[r²SCAN] SrPd6HgBi4 (10-1) (P-1, No. 2), slab: large: E_ad of O using r²SCAN = 0.485 eV, ΔE_ads(OOH) at the r²SCAN level = 2.78 eV, r2SCAN adsorption energy of O relative to that of OOH = -2.29 eV
[r²SCAN] UCrC2 (Pnma): net magnetization = 0.00 μB/atom
[r²SCAN] Cu3NbTe2Se2 (Cmm2, No. 35): theoretical minimum direct band gap = 1.61 eV, theoretical E_g (with SOC) = 1.11 eV
[r²SCAN] ordered Ta0.5Nb2.5C2 (C2/m, No. 12): shear modulus = 140 GPa, Young's modulus of elasticity = 353 GPa
[a fit to the RPA's screening (on r²SCAN's bands)] BiRhTe (P213, No. 198): inverse screening radius = 1.31 Å⁻¹
[r²SCAN+rVV10] RbCu5S3 (Pmma, No. 51): calculated density = 5.26 g/cm3, energy above the lowest-energy combination of other phases = 11 meV/atom, cohesive energy (E_coh) = 3.87 eV atom⁻¹
[G0W0@r²SCAN, before the exciton] vanadia (Pnma, No. 62): one-shot GW bandgap before subtracting the exciton binding energy = 3.70 eV
[r²SCAN+rVV10] Sc2Sn2O7 (Pmmn, No. 59): B_0 = 200 GPa
[vdW-DF-cx] TaNbSe (001) (P4/nmm, No. 129): surface formation energy = 0.29 J m-2
[r²SCANh] Sn7GeO8(SO4)8 (P-1): heat of formation = -1.51 eV atom⁻¹
[r²SCAN] V4GaC3 (P63/mmc, No. 194), dilute solid solution of selenium: enthalpy of solution of Se substituting for C = 3.29 eV, solution energy of Se on the C site at saturation = 4.66 eV, Se_C defect relaxation volume ΔV_rel = 14.5 Å^3
[r²SCAN] V3Mn2Ru (P4/mmm, No. 123), ISPIN = 1: shear modulus = 123 GPa, Young's modulus of elasticity = 321 GPa
[DD-r²SCANH with spin-orbit coupling] AcSiSe3 (P21/c): theoretical band gap E_g = 3.63 eV
[r²SCAN] Pt2CuB (Cmcm): heat of formation = -0.26 eV atom⁻¹
[r²SCAN] stannite-type CZGS (102): surface formation energy = 0.57 J m-2
[HSE06] Rb2Cr2O7 (P-1): theoretical band gap E_g = 4.20 eV
[RPBE] NpGe3 (111) (Pm-3m, No. 221): ΔE_H (RPBE) = 0.25 eV, RPBE-calculated adsorption energy E_ads for OH = -0.84 eV, RPBE adsorption energy of H relative to that of OH = 1.10 eV
[HSE06] CaNb2O4 (Pbcm, No. 57): heat of formation = -2.79 eV atom⁻¹
[r²SCAN+rVV10] MnTi3Se6 (R-3, No. 148): volume = 20.7 Å^3/atom
[HSE06 with spin-orbit coupling] Bi8Se3 (R-3m): HSE06 energy gap without minus with spin-orbit interaction = 0.00 eV
[r²SCAN+rVV10] potassium chromate(VI) (Pnma, No. 62): shear modulus = 16 GPa, Young's modulus of elasticity = 41 GPa
[r²SCAN0] Ca3MgO4 (Cmmm, No. 65): volume = 12.6 Å^3/atom
[r²SCAN] Nb48NiSi15 (110) (P1, No. 1), ISPIN = 1: surface formation energy = 2.20 J m-2
[HSE06] ordered Mg0.2Cd0.8Te (I-4, No. 82): theoretical minimum direct band gap = 1.93 eV, theoretical E_g (with SOC) = 1.63 eV
[r²SCAN] Mg3MnTe4 (P-4m2, No. 115), interstitial He atom (He_i): binding energy of an extra helium atom to the host lattice = -0.35 eV, ΔV_rel(He_i) = 3.8 Å^3, change in total magnetization of the cell upon insertion of one He atom = 0.00 μ_B
[r²SCAN+rVV10] elpasolite Cs2NaYBr6 (Fm-3m): theoretical minimum direct band gap = 4.69 eV
[r²SCAN] K2AuHg (P21/m, No. 11): shear modulus = 7 GPa, Young's modulus of elasticity = 19 GPa
[r²SCANh] BiSc7Al24N32 (Cm, No. 8), ISPIN = 1: calculated density = 3.66 g/cm3
[r²SCAN] TmCo2Ge2 (001) (I4/mmm, No. 139): surface formation energy = 1.46 J m-2
[the study of a defect in HSE06 (with r²SCAN's lattice and size correction)] TiSn4O10 (P-1, No. 2), interstitial Na atom (Na_i): E_C − E_D (HSE06) = 0.41 eV, deepest defect level from the nearest band edge (HSE06) = 0.41 eV
[r²SCAN] VW3 (221) (Fm-3m, No. 225): surface formation energy = 3.71 J m-2
[r²SCAN+rVV10] PtSe (103) (P42/mmc, No. 131) (remark: may be polar): surface formation energy = 1.11 J m-2